Simulation summary

When Si(NH2)(OSiH3)3(aq) + H3PO4(aq) → Si(NH2)(OSiH3)2(OP(O)(OH)2)(aq) + SiH3(OH)(aq) (1 mol dm⁻³ in pure water, undissociated forms, no explicit solvent) is calculated with DLPNO-CCSD(T)/CBS//B3LYP-D4 plus ωB97M-V/SMD solvation (remark: checked against only a few measurements), the Gibbs free energy of reaction at 25 °C is -1.0 kJ mol⁻¹. When Br at the O position (Br_{O}) in alpha-Al2O3 (μ_tot(q = +2) = 1 μB, μ_tot(q = +1) = 0 μB, q = +2 in a metastable atomic configuration) is calculated with HISS (remark: one charge is never the lowest (negative U); the carrier changes its orbital on the way; one vibration describes it poorly; such barriers missed their lab check, and real ones can be far lower), the classical hole capture barrier at charge +1 from the configuration coordinate diagram is 0.14 eV and the activation barrier for capture of a hole at charge +1, Marcus model is 0.17 eV. We ran RPBE//r²SCAN+rVV10 on the removal of one surface atom as AlI(g) on initially clean Al(111) after adsorption of 4.8 I atoms per nm² (A = 0.83 nm² per surface cell) (remark: not checked against measurements; an upper bound) and found that its E_rem, lowest value among the sites found, any ligands sourced from the surface is 1.56 eV. We ran PBE0-D3(BJ)//ωB97X-D3(BJ) on the electron-attachment-induced fragmentation of vapor-phase SO2I2 into SOI2⁻ and neutral O (remark: not checked against measurements) and found that its thermodynamic threshold (T = 0 K) is 1.06 eV. We ran rev-vdW-DF2//r²SCAN+rVV10 on the reaction O(surface) + F2(g) → 2 F(surface) + 1/2 O2(g) on F-substituted fluorinated rutile SnO2(110) (1.6 O/nm² replaced, 2 F per O, starting from 4.7 terminal and 4.7 bridge-bonded F/nm²) (A = 1.29 nm² per surface cell) (remark: not checked against measurements; a rebuilt layer, which a real surface needn't reach; sensitive to the slab's thickness) and found that its average reaction energy from zero to this coverage is -2.97 eV. When the acid-hydrolytic rupture of the Si–N linkage of Si(NHSiH3)(NH2)2-NH2 (a molecular model of silicon nitride) by H3O⁺ in aqueous media (associative pathway, 3 additional explicit waters, etchant concentration 1 mol/L) is calculated with ωB97M-V/C-PCM//B3LYP-D4 (remark: this method missed its lab check), the free energy of the product complex with respect to the isolated reactants at 25 °C is -120.5 kJ mol⁻¹. We ran B2GP-PLYP-D3(BJ)//ωB97X-D3(BJ) on the gas-phase dissociative electron attachment e⁻ + YCl3(SMe2) → YCl2(SMe2) + Cl⁻ (remark: not checked against measurements) and found that its thermodynamic threshold (T = 0 K) is 2.25 eV. When the gas-phase ion-pair formation e⁻ + PGMEA → CH3OCH2CHCH3⁺ (rearranged) + OAc⁻ + e⁻ (parent molecule: 1-methoxy-2-propyl acetate) is calculated with B2GP-PLYP-D3(BJ)//ωB97X-D3(BJ) (remark: not checked against measurements), the thermodynamic threshold (T = 0 K) is 6.50 eV. We ran a collision-limit estimate on ωB97M-V//PBE0-D3(BJ) on the gas-phase reaction Zr(NMe2)3(hmds) → Zr(NMe2)3 + hmds (hmds: bis(trimethylsilyl)amido) (remark: not checked against measurements) and found that its upper-limit estimate of log10(k∞ / s⁻¹) at T = 200 °C is -30.2, its upper-limit estimate of log10(k∞ / s⁻¹) at T = 300 °C is -21.2 and its upper-limit estimate of log10(k∞ / s⁻¹) at T = 400 °C is -14.9. We ran RPBE//r²SCAN+rVV10 on the reaction OctSH → C8H17S* + H* (by S-H scission; OctSH = 1-octanethiol) on clean Cu(111) (slab cell with a surface area of 1.48 nm²) (remark: not checked against measurements) and found that its reaction energy before product desorption, relative to the separated reactants, with the surface annealed is 0.14 eV. When a pair of neutral K and Ga atoms in vacuum (lowest electronic state found, head-on collision, vs. center-of-mass energy) is calculated with scalar-relativistic MP2 (remark: not checked against measurements), the apsis of the collision at 1 eV is 2.277 Å, the apsis of the collision at 3 eV is 1.987 Å, the apsis of the collision at 10 eV is 1.617 Å, the apsis of the collision at 30 eV is 1.302 Å, the apsis of the collision at 100 eV is 0.990 Å and the apsis of the collision at 300 eV is 0.731 Å. When bis(ethylcyclopentadienyl)ruthenium adsorbed on a full inhibitor layer of acetylacetone (enol) (bound by Hacac + OH* → C5H7O2* + H2O; 3.0 per nm²), less one molecule per cell, on hydroxylated monoclinic ZrO2 (-111) surface with a bridging OH density of 4.5 nm⁻² (slab cell with a surface area of 1.33 nm²) is calculated with transition-state theory on r²SCAN+rVV10 (remark: not checked against measurements; the reference layer relaxed to a lower form; with estimated vibrations), the Ea(molecular desorption, 250 °C) in the Arrhenius rate law is 0.80 eV, the lg(A/s⁻¹) for desorption of the undissociated molecule, T = 250 °C is 18.2, the log10(k_des/s⁻¹) for molecular desorption at 150 °C is 8.7, the log10(k_des/s⁻¹) for molecular desorption at 250 °C is 10.6 and the log10(k_des/s⁻¹) for molecular desorption at 350 °C is 11.8. We ran PBEsol ΔSCF on r²SCAN geometries on B on Si's site next to Se on Si's site in diamond cubic Si (space group Fd-3m) (charge +1, atom: Si with 3 Si at 2.35 to 2.36 Å and 1 Se at 2.50 Å, 2.5 Å from the defect) (remark: such values missed their lab check; one k-point can split like atoms by about 0.3 eV; the frozen core may make Si's shifts 10 to 20% too large; less sure, as charge may have moved towards the hole) and found that its Si 2p core-electron binding energy shift (ΔCEBE) relative to the pristine lattice is 1.02 eV. When gaseous BEt3⁺ (doublet, cation of: triethylborane) is calculated with ωB97X-D3(BJ), the shortest central atom–ligand distance d(B–C) is 1.528 Å, the longest center-to-ligand B–C distance is 1.822 Å, the minimum C-B-C angle is 108 degrees and the ∠(C–B–C)_max is 137 degrees. We ran optB88-vdW//rev-vdW-DF2 on SiN(CH3)2 on the Co/Si-terminated (100) surface of CoSi (remark: the same calculation in rev-vdW-DF2 missed its lab check) and found that its energy of formation from CH4(g), NH3(g), SiH4(g) and H2(g) is 0.74 eV. We ran hybrid DFT (HSE06) on C at the Ga position (C_{Ga}) in CuAu-I Ga0.5Al0.5As (ordered phase of the alloy) (remark: this method missed its lab check on levels) and found that its 0–0 transition energy for hole capture starting from charge state 0 is 1.27 eV, its lattice relaxation energy for hole capture by the 0 charge state is 0.18 eV, its average phonon energy ⟨ħω⟩ for hole trapping at a defect of charge 0 is 31 meV, its Huang–Rhys factor S (lower bound, hole capture, q = 0) is 5.9, its classical nonradiative hole-trapping barrier (defect charge 0 before capture) is 1.64 eV and its peak photon energy emitted if hole capture by the 0 charge state is radiative is 1.09 eV. We ran hybrid DFT (HSE06) on the O self-interstitial (O_{i}) in alpha-quartz SiO2 (μ_tot(q = -1) = 1 μB, μ_tot(q = -2) = 0 μB, q = -1 in a metastable atomic configuration) and found that its ΔQ (-1/-2) is 4.45 amu^½ Å and its peak atomic displacement for the -1/-2 charge-state pair is 0.39 Å. We ran r²SCAN-D4//PBE0-D3(BJ) on the gas-phase reaction GeMe3Et → GeMe2Et + Me and found that its bond dissociation energy at 298 K (as an enthalpy) is 310.9 kJ mol⁻¹. We ran ωB97M-V//r²SCAN+rVV10 with a CCSD(T) cluster correction on the reaction C2H2(g) → C2H2* (addition to dangling bonds; one C atom bonds to the bare site) at a bare Si atom on 4H-SiC(11-20) with all other sites capped by H (co-adsorbed H on an adjacent C, slab supercell with 1.07 nm² surface area per side) (remark: r2SCAN+rVV10 missed its lab check on barriers; the saddle covers only part of the step; the saddle may be that of another motion) and found that its activation energy from the start of the reaction path is 0.15 eV and its energy of the transition state above the separated reactants is -0.06 eV. When a neutral Sn atom on Ga's site in Ga-adatom-stabilized clean GaN(0001)-(2×2) surface (lateral cell area of 1.05 nm²) is calculated with RPBE//r²SCAN+rVV10 (remark: r2SCAN+rVV10 missed its lab check; the polar slab has an unscreened field), the segregation energy from the fifth atomic layer to the top atomic layer (a site that bears an adatom) (negative if favourable) is -1.94 eV, the segregation energy from the fifth atomic layer to the top atomic layer (a threefold site) (negative if favourable) is -1.80 eV and the seg. energy (5th → 3rd atomic plane, negative if the 3rd is preferred) is -0.27 eV. When a surface N atom (bonded to H and Al, and to C of the adsorbate; accepting 2 H bonds from N, donating an H bond to N; level with the adsorbate-free surface's top heavy atom; one of 2 alike) beside reacted hexafluorobutadiene (split into C4HF5 (with H from the slab, on N) and F (with no bond to the surface)) on AlN(0001) with 0.75 ML NH2 and 0.25 ML NH3 together capping every top Al atom (at a coverage of 1.00/nm²) is calculated with r²SCAN ΔSCF on r²SCAN+rVV10 geometries (remark: its lab check passed, but had no case like this; the slab has an unscreened polarization field; other products may be lower), the N 1s final-state shift vs. the substrate line is 0.82 eV. We ran transition-state theory on rev-vdW-DF2//r²SCAN+rVV10 on the ligand transfer F* + AlCl3 → Cl* + AlFCl2, which hands Cl to a top Ga atom (originally bonded to 3 F and 2 O) on (010) surface of fluorinated β-Ga2O3, 11.6 F atoms/nm² (A = 1.37 nm² per surface cell) (remark: r2SCAN+rVV10 missed its lab check on barriers; a higher saddle may lie on the way; the products lie above the transition state; the surface is metastable, as it has a lower form) and found that its log10 of the rate coefficient in s⁻¹ for crossing the activation barrier from the adsorbed state, 150 °C is 3.4, its log10 of the rate coefficient in s⁻¹ for crossing the activation barrier from the adsorbed state, 250 °C is 5.2 and its log10 of the rate coefficient in s⁻¹ for crossing the activation barrier from the adsorbed state, 350 °C is 6.4. We ran DFT (r2SCAN) on H in an interstitial site at the commensurate IrAl(110)/TaN(0001) interface, TaN in the WC-type structure with Ta termination (one solute per 1.14 nm² of interface, lattice-matched at 9:16 surface cells with a 5.9° twist, mismatch strain of -0.4% and -4.2% taken up by TaN) (remark: this method missed its lab check; an idealized interface, with no sites tried inside the TaN; the host has moments that may be an artifact; the conductor would break within itself first) and found that its change in Griffith work of interfacial separation per solute atom (Rice-Wang, negative if embrittling), solute on the TaN fracture surface is -1.52 eV and its change in interfacial work of separation ΔW_sep per area, solute on the TaN side after fracture is -0.21 J/m2. When C trapped at a vacancy of Ni in Ni3Al (space group Pm-3m) (C next to 5 Ni, including the vacancy's formation, C taken from CH4 with release of H2, removed Ni referred to the pure element) is calculated with r²SCAN+rVV10 on rescaled r²SCAN geometries (remark: not checked against measurements; run without spin, though r2SCAN would give the crystal moments), the solution energy without ZPE correction is 2.43 eV and the energy of solution corrected for zero-point vibrations using r2SCAN frequencies is 1.89 eV.